Computed values

| Formula | Case | Theory | Remark | Result |
|---|---|---|---|---|
| an isolated pair of neutral B and N atoms | lowest electronic state found, classical scattering by the repulsive part of the potential, N striking B at rest, by laboratory energy | scalar-relativistic r2SCAN | not checked against measurements | nuclear stopping cross section (at 230 eV) 126 eV Å²; nuclear stopping cross section (at 689 eV) 170 eV Å²; nuclear stopping cross section (at 2296 eV) 197 eV Å²; nuclear stopping cross section (at 6887 eV) 186 eV Å² |
| an isolated pair of neutral Ti and Ir atoms | lowest electronic state found, classical scattering by the repulsive part of the potential, Ti striking Ir at rest, by laboratory energy | scalar-relativistic r2SCAN | not checked against measurements | nuclear stopping cross section (at 125 eV) 158 eV Å²; nuclear stopping cross section (at 375 eV) 315 eV Å²; nuclear stopping cross section (at 1249 eV) 609 eV Å²; nuclear stopping cross section (at 3747 eV) 986 eV Å² |
| an isolated pair of neutral K and Mo atoms | lowest electronic state found, classical scattering by the repulsive part of the potential, Mo striking K at rest, by laboratory energy | scalar-relativistic r2SCAN | not checked against measurements | nuclear stopping cross section (at 345 eV) 579 eV Å²; nuclear stopping cross section (at 1036 eV) 1050 eV Å²; nuclear stopping cross section (at 3454 eV) 1820 eV Å²; nuclear stopping cross section (at 10362 eV) 2650 eV Å² |
| B + Y system (two neutral atoms in free space) | classical trajectories on the repulsive branch of the lowest potential curve found, B impinging on stationary Y, laboratory impact energy | scalar-relativistic r2SCAN | not checked against measurements | nuclear stopping cross section (at 112 eV) 52.4 eV Å²; nuclear stopping cross section (at 336 eV) 87.5 eV Å²; nuclear stopping cross section (at 1122 eV) 129 eV Å²; nuclear stopping cross section (at 3365 eV) 161 eV Å² |
| P + Sc system (two neutral atoms in free space) | classical trajectories on the repulsive branch of the lowest potential curve found, Sc impinging on stationary P, laboratory impact energy | scalar-relativistic r2SCAN | not checked against measurements | nuclear stopping cross section (at 245 eV) 385 eV Å²; nuclear stopping cross section (at 735 eV) 676 eV Å²; nuclear stopping cross section (at 2451 eV) 994 eV Å²; nuclear stopping cross section (at 7354 eV) 1310 eV Å² |
| O + S system (two neutral atoms in free space) | classical trajectories on the repulsive branch of the lowest potential curve found, S impinging on stationary O, laboratory impact energy | scalar-relativistic r2SCAN | not checked against measurements | nuclear stopping cross section (at 300 eV) 265 eV Å²; nuclear stopping cross section (at 901 eV) 467 eV Å²; nuclear stopping cross section (at 3004 eV) 645 eV Å²; nuclear stopping cross section (at 9012 eV) 768 eV Å² |
| O + Cs system (two neutral atoms in free space) | classical trajectories on the repulsive branch of the lowest potential curve found, Cs impinging on stationary O, laboratory impact energy | scalar-relativistic r2SCAN | not checked against measurements | nuclear stopping cross section (at 931 eV) 565 eV Å²; nuclear stopping cross section (at 2792 eV) 1040 eV Å²; nuclear stopping cross section (at 9307 eV) 1670 eV Å²; nuclear stopping cross section (at 27921 eV) 2290 eV Å² |
| an isolated pair of neutral Ar and Nb atoms | lowest electronic state found, classical scattering by the repulsive part of the potential, Ar striking Nb at rest, by laboratory energy | scalar-relativistic r2SCAN | not checked against measurements | nuclear stopping cross section (at 143 eV) 251 eV Å²; nuclear stopping cross section (at 429 eV) 448 eV Å²; nuclear stopping cross section (at 1430 eV) 751 eV Å²; nuclear stopping cross section (at 4290 eV) 1080 eV Å² |
| W + Hg system (two neutral atoms in free space) | classical trajectories on the repulsive branch of the lowest potential curve found, Hg impinging on stationary W, laboratory impact energy | scalar-relativistic r2SCAN | not checked against measurements | nuclear stopping cross section (at 209 eV) 601 eV Å²; nuclear stopping cross section (at 627 eV) 1180 eV Å²; nuclear stopping cross section (at 2091 eV) 2350 eV Å²; nuclear stopping cross section (at 6273 eV) 4130 eV Å² |
| F + W system (two neutral atoms in free space) | classical trajectories on the repulsive branch of the lowest potential curve found, F impinging on stationary W, laboratory impact energy | scalar-relativistic r2SCAN | not checked against measurements | nuclear stopping cross section (at 110 eV) 54.5 eV Å²; nuclear stopping cross section (at 331 eV) 102 eV Å²; nuclear stopping cross section (at 1103 eV) 182 eV Å²; nuclear stopping cross section (at 3310 eV) 270 eV Å² |
| an isolated pair of neutral Ne and W atoms | lowest electronic state found, classical scattering by the repulsive part of the potential, W striking Ne at rest, by laboratory energy | scalar-relativistic r2SCAN | not checked against measurements | nuclear stopping cross section (at 1011 eV) 595 eV Å²; nuclear stopping cross section (at 3033 eV) 1060 eV Å²; nuclear stopping cross section (at 10110 eV) 1860 eV Å²; nuclear stopping cross section (at 30330 eV) 2780 eV Å² |
| Ca + Ni system (two neutral atoms in free space) | classical trajectories on the repulsive branch of the lowest potential curve found, Ni impinging on stationary Ca, laboratory impact energy | scalar-relativistic r2SCAN | not checked against measurements | nuclear stopping cross section (at 246 eV) 356 eV Å²; nuclear stopping cross section (at 739 eV) 652 eV Å²; nuclear stopping cross section (at 2464 eV) 1190 eV Å²; nuclear stopping cross section (at 7393 eV) 1760 eV Å² |
| an isolated pair of neutral He and Sb atoms | lowest electronic state found, classical scattering by the repulsive part of the potential, He striking Sb at rest, by laboratory energy | scalar-relativistic r2SCAN | not checked against measurements | nuclear stopping cross section (at 103 eV) 11.6 eV Å²; nuclear stopping cross section (at 310 eV) 17.2 eV Å²; nuclear stopping cross section (at 1033 eV) 23.1 eV Å²; nuclear stopping cross section (at 3099 eV) 25.8 eV Å² |
| an isolated pair of neutral Ti and Tc atoms | lowest electronic state found, classical scattering by the repulsive part of the potential, Ti striking Tc at rest, by laboratory energy | scalar-relativistic r2SCAN | not checked against measurements | nuclear stopping cross section (at 149 eV) 233 eV Å²; nuclear stopping cross section (at 447 eV) 461 eV Å²; nuclear stopping cross section (at 1489 eV) 875 eV Å²; nuclear stopping cross section (at 4467 eV) 1330 eV Å² |
| Ar + Cu system (two neutral atoms in free space) | classical trajectories on the repulsive branch of the lowest potential curve found, Cu impinging on stationary Ar, laboratory impact energy | scalar-relativistic r2SCAN | not checked against measurements | nuclear stopping cross section (at 259 eV) 386 eV Å²; nuclear stopping cross section (at 777 eV) 683 eV Å²; nuclear stopping cross section (at 2591 eV) 1210 eV Å²; nuclear stopping cross section (at 7772 eV) 1750 eV Å² |
| He + Ca system (two neutral atoms in free space) | classical trajectories on the repulsive branch of the lowest potential curve found, He impinging on stationary Ca, laboratory impact energy | scalar-relativistic r2SCAN | not checked against measurements | nuclear stopping cross section (at 110 eV) 23.9 eV Å²; nuclear stopping cross section (at 330 eV) 31.8 eV Å²; nuclear stopping cross section (at 1100 eV) 37.6 eV Å²; nuclear stopping cross section (at 3300 eV) 33.7 eV Å² |
| Br + Bi system (two neutral atoms in free space) | classical trajectories on the repulsive branch of the lowest potential curve found, Br impinging on stationary Bi, laboratory impact energy | scalar-relativistic r2SCAN | not checked against measurements | nuclear stopping cross section (at 138 eV) 305 eV Å²; nuclear stopping cross section (at 415 eV) 580 eV Å²; nuclear stopping cross section (at 1382 eV) 1090 eV Å²; nuclear stopping cross section (at 4147 eV) 1790 eV Å² |
| O + V system (two neutral atoms in free space) | classical trajectories on the repulsive branch of the lowest potential curve found, O impinging on stationary V, laboratory impact energy | scalar-relativistic r2SCAN | not checked against measurements | nuclear stopping cross section (at 131 eV) 93.4 eV Å²; nuclear stopping cross section (at 394 eV) 169 eV Å²; nuclear stopping cross section (at 1314 eV) 275 eV Å²; nuclear stopping cross section (at 3942 eV) 341 eV Å² |
| Zn + Bi system (two neutral atoms in free space) | classical trajectories on the repulsive branch of the lowest potential curve found, Bi impinging on stationary Zn, laboratory impact energy | scalar-relativistic r2SCAN | not checked against measurements | nuclear stopping cross section (at 420 eV) 734 eV Å²; nuclear stopping cross section (at 1259 eV) 1430 eV Å²; nuclear stopping cross section (at 4196 eV) 2720 eV Å²; nuclear stopping cross section (at 12589 eV) 4500 eV Å² |
| Ti + Tl system (two neutral atoms in free space) | classical trajectories on the repulsive branch of the lowest potential curve found, Ti impinging on stationary Tl, laboratory impact energy | scalar-relativistic r2SCAN | not checked against measurements | nuclear stopping cross section (at 123 eV) 182 eV Å²; nuclear stopping cross section (at 370 eV) 335 eV Å²; nuclear stopping cross section (at 1234 eV) 612 eV Å²; nuclear stopping cross section (at 3703 eV) 980 eV Å² |
| S + Pd system (two neutral atoms in free space) | classical trajectories on the repulsive branch of the lowest potential curve found, S impinging on stationary Pd, laboratory impact energy | scalar-relativistic r2SCAN | not checked against measurements | nuclear stopping cross section (at 130 eV) 169 eV Å²; nuclear stopping cross section (at 390 eV) 323 eV Å²; nuclear stopping cross section (at 1301 eV) 569 eV Å²; nuclear stopping cross section (at 3904 eV) 828 eV Å² |
| N + Ru system (two neutral atoms in free space) | classical trajectories on the repulsive branch of the lowest potential curve found, N impinging on stationary Ru, laboratory impact energy | scalar-relativistic r2SCAN | not checked against measurements | nuclear stopping cross section (at 114 eV) 57.1 eV Å²; nuclear stopping cross section (at 342 eV) 109 eV Å²; nuclear stopping cross section (at 1139 eV) 183 eV Å²; nuclear stopping cross section (at 3416 eV) 245 eV Å² |
| Co + Ta system (two neutral atoms in free space) | classical trajectories on the repulsive branch of the lowest potential curve found, Ta impinging on stationary Co, laboratory impact energy | scalar-relativistic r2SCAN | not checked against measurements | nuclear stopping cross section (at 407 eV) 580 eV Å²; nuclear stopping cross section (at 1221 eV) 1170 eV Å²; nuclear stopping cross section (at 4070 eV) 2310 eV Å²; nuclear stopping cross section (at 12211 eV) 3890 eV Å² |
| Br + Kr system (two neutral atoms in free space) | classical trajectories on the repulsive branch of the lowest potential curve found, Kr impinging on stationary Br, laboratory impact energy | scalar-relativistic r2SCAN | not checked against measurements | nuclear stopping cross section (at 205 eV) 487 eV Å²; nuclear stopping cross section (at 615 eV) 870 eV Å²; nuclear stopping cross section (at 2049 eV) 1510 eV Å²; nuclear stopping cross section (at 6146 eV) 2380 eV Å² |
| an isolated pair of neutral Re and Bi atoms | lowest electronic state found, classical scattering by the repulsive part of the potential, Bi striking Re at rest, by laboratory energy | scalar-relativistic r2SCAN | not checked against measurements | nuclear stopping cross section (at 212 eV) 648 eV Å²; nuclear stopping cross section (at 637 eV) 1270 eV Å²; nuclear stopping cross section (at 2122 eV) 2490 eV Å²; nuclear stopping cross section (at 6367 eV) 4320 eV Å² |
| Y + Pb system (two neutral atoms in free space) | classical trajectories on the repulsive branch of the lowest potential curve found, Pb impinging on stationary Y, laboratory impact energy | scalar-relativistic r2SCAN | not checked against measurements | nuclear stopping cross section (at 333 eV) 811 eV Å²; nuclear stopping cross section (at 999 eV) 1530 eV Å²; nuclear stopping cross section (at 3331 eV) 2890 eV Å²; nuclear stopping cross section (at 9992 eV) 4760 eV Å² |
| La + Ta system (two neutral atoms in free space) | classical trajectories on the repulsive branch of the lowest potential curve found, Ta impinging on stationary La, laboratory impact energy | scalar-relativistic r2SCAN | not checked against measurements | nuclear stopping cross section (at 230 eV) 628 eV Å²; nuclear stopping cross section (at 691 eV) 1250 eV Å²; nuclear stopping cross section (at 2303 eV) 2420 eV Å²; nuclear stopping cross section (at 6908 eV) 4110 eV Å² |
| an isolated pair of neutral Al and Re atoms | lowest electronic state found, classical scattering by the repulsive part of the potential, Al striking Re at rest, by laboratory energy | scalar-relativistic r2SCAN | not checked against measurements | nuclear stopping cross section (at 114 eV) 98.4 eV Å²; nuclear stopping cross section (at 343 eV) 179 eV Å²; nuclear stopping cross section (at 1145 eV) 308 eV Å²; nuclear stopping cross section (at 3435 eV) 467 eV Å² |
| Li + Cu system (two neutral atoms in free space) | classical trajectories on the repulsive branch of the lowest potential curve found, Li impinging on stationary Cu, laboratory impact energy | scalar-relativistic r2SCAN | not checked against measurements | nuclear stopping cross section (at 111 eV) 29.2 eV Å²; nuclear stopping cross section (at 333 eV) 44.6 eV Å²; nuclear stopping cross section (at 1109 eV) 60.4 eV Å²; nuclear stopping cross section (at 3328 eV) 70.3 eV Å² |
| He + Pd system (two neutral atoms in free space) | classical trajectories on the repulsive branch of the lowest potential curve found, Pd impinging on stationary He, laboratory impact energy | scalar-relativistic r2SCAN | not checked against measurements | nuclear stopping cross section (at 2759 eV) 289 eV Å²; nuclear stopping cross section (at 8276 eV) 456 eV Å²; nuclear stopping cross section (at 27588 eV) 647 eV Å²; nuclear stopping cross section (at 82763 eV) 701 eV Å² |
| homonuclear pair of neutral tellurium atoms in isolation | lowest electronic state found, classical scattering by the repulsive part of the potential, Te striking Te at rest, by laboratory energy | scalar-relativistic r2SCAN | not checked against measurements | nuclear stopping cross section (at 200 eV) 595 eV Å²; nuclear stopping cross section (at 600 eV) 1140 eV Å²; nuclear stopping cross section (at 2000 eV) 2140 eV Å²; nuclear stopping cross section (at 6000 eV) 3420 eV Å² |
| O + Pb system (two neutral atoms in free space) | classical trajectories on the repulsive branch of the lowest potential curve found, O impinging on stationary Pb, laboratory impact energy | scalar-relativistic r2SCAN | not checked against measurements | nuclear stopping cross section (at 108 eV) 48.0 eV Å²; nuclear stopping cross section (at 323 eV) 86.8 eV Å²; nuclear stopping cross section (at 1077 eV) 148 eV Å²; nuclear stopping cross section (at 3232 eV) 213 eV Å² |